Computed values

Ca6 N5 Ru1 (Cmcm, #63)
functional: DFT (r2SCAN)
nearest neighbours (Ru–N): 1.85 Å
nearest neighbours (Ca–N): 2.40 Å

HgVSeS (R3m)
functional: r2SCAN+rVV10
nearest neighbours (V–S): 2.35 Å
nearest neighbours (V–Se): 2.49 Å
nearest neighbours (Hg–Hg): 3.24 Å

Ag1 Cu1 Ir1 O4 (Imma, #74)
functional: r2SCAN+U
nearest neighbours (Cu–O): 1.97 Å
nearest neighbours (Ir–O): 1.97 Å
nearest neighbours (Ag–O): 2.23 Å

BiCd2FeO6 (P21/c)
functional: r2SCAN+U
nearest neighbours (Fe–O): 2.00 Å
nearest neighbours (Bi–O): 2.10 Å
nearest neighbours (Cd–O): 2.25 Å

Ca3 Cu2 F2 O4 (I4/mmm, #139)
functional: r2SCAN+U
nearest neighbours (Cu–O): 1.91 Å
nearest neighbours (Ca–F): 2.24 Å
nearest neighbours (Ca–O): 2.43 Å

MgPdAl2 (Cmcm)
functional: DFT (r2SCAN)
nearest neighbours (Pd–Al): 2.56 Å
nearest neighbours (Mg–Pd): 2.64 Å

Pd12CuIn3 (P4/mmm)
functional: DFT (r2SCAN)
nearest neighbours (Pd–Cu): 2.69 Å
nearest neighbours (Pd–Pd): 2.69 Å
nearest neighbours (Pd–In): 2.81 Å

Al1 Cu1 Nb1 (Amm2, #38)
functional: DFT (r2SCAN)
nearest neighbours (Cu–Cu): 2.39 Å
nearest neighbours (Cu–Al): 2.43 Å
nearest neighbours (Nb–Cu): 2.86 Å
nearest neighbours (Nb–Al): 2.87 Å